Simulation summary

Calculations on the neutral Au vacancy in Cs₃KAu₂P₂ (Pm) (supercell size: 32 atoms) with DSH (remark: doubtful) yield a theoretical widest DOS gap near the Fermi level EF of 0.915 eV and a theoretical HOMO-LUMO energy gap ΔEHL of 0.915 eV.
With PBEsol, we obtain for a thin (10-10)-oriented layer of La₃IrNi₂Zn₃ (≈12-Å-thick layer with the outermost La substituted by Sm, indices in the ordered crystal's lattice basis) a work function Φ of 2.64 eV.
With MACE-MPA-0 (machine-learned potential), we obtain for the (11-20) face of CuO₂Br (R-3m) (film thickness 9.4 Å) a surface energy per unit area of 0.23 J m-2.
Calculations on the (0 1 0) face of TiCoP (Pnma) (film thickness 5.3 Å) with LDA yield an average DOS within approximately ±0.2 eV of the Fermi level of 0.952 states/eV per atom.
Calculations on the neutral K vacancy (12-fold site) in K₃NiO₂ (P4₂/mnm) (supercell size: 24 atoms) with AM05 yield a net spin magnetic moment per cell of 5 μB and a maximum local spin moment of 0.922 μB.
Calculations on a neutral Au-on-Ga antisite in Ba5Au2Ga (I4/mcm) (32-atom cell) with HSEsol yield an average DOS within approximately ±0.4 eV of the Fermi level of 0.806 states/eV per atom.
With HSE12s, we obtain for the (0 0 1) face of Ca₂LaIr (Pnma) (film thickness 9.8 Å) (remark: doubtful: it includes the strain energy of another functional's geometry) a surface energy per unit area of 0.77 J m-2.
Calculations on a neutral O vacancy (site 3 of 3) in Y2ZrO5 (C2/c) (32-atom cell) with HSEsol yield a theoretical widest DOS gap near the Fermi level EF of 3.645 eV and a theoretical HOMO-LUMO energy gap ΔEHL of 2.146 eV.
With HSE06, we obtain for Hf-site Ti in a sheet of HfS₂ (with 25% titanium) a VBM depth below vacuum of 6.89 eV.
With PBEsol, we obtain for Zn₂PCl (I-42d) a hole effective mass (harmonic mean over directions) of 0.829 m_e, a VRH shear modulus G of 18.10 GPa, an aggregate Young's modulus Y (VRH) of 48.44 GPa, an elastic stiffness c11 of 59.44 GPa, an elastic stiffness c12 of 44.85 GPa and an elastic stiffness c13 of 40.87 GPa.
With r²SCAN, we obtain for the (101) surface of CoCuSn4 (P4/mmm) (3.6 Å film) (remark: doubtful: the cells may be in different spin or electronic states, so their differences needn't come from the stated change) a work function Φ of 4.29 eV.
Calculations on LaYSeS (R3m) with r²SCAN+SOC yield an average DOS within approximately ±0.4 eV of the Fermi level of 0.438 states/eV per atom.
With r²SCAN, we obtain for MnAu₆Ag₂ (C2/m) an average DOS within approximately ±0.2 eV of the Fermi level of 0.269 states/eV per atom, a degree of spin polarisation around EF of -2.39 % and a maximum local spin moment of 4.419 μB.
Calculations on Cr-site Sn (site 1 of 2) in Cr₃C₂ (Cmcm) (1 out of 18) with r²SCAN yield an average DOS within approximately ±0.4 eV of the Fermi level of 0.723 states/eV per atom.
With SOGGA, we obtain for the (0 1 0) face of YScGe₂ (Pmc2₁) (film thickness 11.1 Å) a work function Φ of 3.44 eV.
Calculations on the (1 0 0) face of Sr₂Pt₄Si₃ (I-4m2) (film thickness 4.1 Å) with HSEsol (remark: doubtful: it includes the strain energy of another functional's geometry) yield a surface energy per unit area of 1.19 J m-2.
Calculations on a (001) film of Hf2Ta3 (about 9 Å thick ({433} on the underlying cubic axes)) with vdW-DF3-opt1 yield a work function Φ of 3.62 eV.
With PBEsol, we obtain for Zr₂Nb₂Ta₄Si₃Ge (I4mm) an average volume per atom of 17.2 Å^3/atom.
Calculations on the (1 1 0) face of Eu₂RuH₆ (Fm-3m) (film thickness 7.8 Å) with PBEsol yield a work function Φ of 2.70 eV.
With PBEsol, we obtain for the (1 0 0) face of Cr₃Al₄ (I4/mmm) (film thickness 7.5 Å) (remark: doubtful) a net magnetization of 0.53 μB/atom.
Calculations on a neutral As antisite on the Ga site (site 6 of 6) in Ga₆PAs₄Sb (Cm) (vs. pure elements, 36 atoms/cell) with rev-vdW-DF2 (remark: doubtful: it includes the strain energy of another functional's geometry) yield a defect formation enthalpy ΔHf of 1.91 eV.
Calculations on the (11-20) face of Rh₃Co₄ (R3m) (film thickness 6.5 Å) with PBEsol yield an average DOS within approximately ±0.2 eV of the Fermi level of 1.421 states/eV per atom, a degree of spin polarisation around EF of -22.52 % and a maximum local spin moment of 1.963 μB.
Calculations on the (1 0 0) face of SrAu₃Si₂ (C2/m) (film thickness 14.6 Å) with HISS yield a theoretical electronic band gap of 0.00 eV.
With PBEsol, we obtain for Ti substituting for Zr (site 1 of 2) in Zr3N2 (C2/m) (1 in 21) a ΔE_sub of 0.51 eV.
Calculations on BeHg₃Te₄ (I-42m) with PBEsol yield an average volume per atom of 30.9 Å^3/atom.
Calculations on Sn-site vanadium in stannite Cu₂CoSnSe₄ (1 out of 4) with HSE06 yield a theoretical widest DOS gap near the Fermi level EF of 0.596 eV, a theoretical HOMO-LUMO energy gap ΔEHL of 0.000 eV, a net spin magnetic moment per cell of 1 μB and a maximum local spin moment of 2.513 μB.
Calculations on a neutral Pd antisite on the Bi site (site 3 of 3) in Sr₂Pd₃AgBi₄ (P-4m2) (vs. pure elements, 30 atoms/cell) with HSE06 (remark: doubtful: it includes the strain energy of another functional's geometry) yield a defect formation enthalpy ΔHf of 1.42 eV.
With r²SCAN+SOC, we obtain for As-site Al in a sheet of SnAsTe₃ (1 out of 7) an average DOS within approximately ±0.4 eV of the Fermi level of 0.409 states/eV per atom.
With r²SCAN+D3(BJ), we obtain for Li substituting for Mg (site 2 of 3) in Mg5Zn3O8 (P2/m) (1 in 10) a net spin magnetic moment per cell of 0.944 μB and a maximum local spin moment of 0.105 μB.
With LDA, we obtain for BaGeAs₂ (I-42d) (remark: doubtful: it includes the strain energy of another functional's geometry) a heat of formation of -0.56 eV per atom.
Calculations on NbPb₂ (Fddd) with PBEsol yield a θD from elastic constants of 224.6 K.
With HSE06, we obtain for the (11-20) surface of Ti2GaC (R3m) (7.6 Å film) (remark: doubtful: it includes the strain energy of another functional's geometry) a surface energy per unit area of 2.58 J m-2.